Calculated properties

| crystal | space group | theory | remark | energy of mixing from SrGa2B2O7 and SrAl2B2O7 in the R32 structure [meV/atom] |
|---|---|---|---|---|
| GaAlSrB2O7 | R3, #146 | WC | doubtful: it includes the strain energy of another functional's geometry | -1.922 |